DFT results

C6H6BFO2 in P21/c, +2% biaxial strain in (010), no Poisson relaxation; r²SCAN (remark: doubtful); hole effective mass mh* harmonically averaged over directions 3.966 m_e
C10H10Ru in Pnma, under +3% shear between [100] and [001]; HSE06+D3; calculated energy band gap 5.17 eV